HSE06 predicts that tetragonal Zn2AgZr (P4/mmm, No. 123) has a density of states within about 0.4 eV of the Fermi level of 0.442 states/eV per atom.

LAK predicts that Nb3S4 (P63/m) has a density of states within about 0.4 eV of the Fermi level of 0.403 states/eV per atom.